Calculated properties

cubic MgO (Fm3̄m), (Ga(Mg)–B(Mg)) defect complex, defect charge +2, Cs point symmetry by RPBE at r2SCAN's lattice → mean distance from B to 3 O neighbours (for the defect's B) 1.417 Å